Simulation summary

crystal	space group	method	mean Cu-site bond distance (CN = 4) [angstrom]
InCuAgTe3	Cm, #8	DFT-r2SCAN	2.561
CuAl2S3I	Cm	DFT-HSE06	2.425